Simulation summary

r2SCAN run on calcium iron ruthenium oxide (Ca₂₄FeRu₅O₃₆) (P3̄, no. 147) finished: bulk modulus B0 = 119 GPa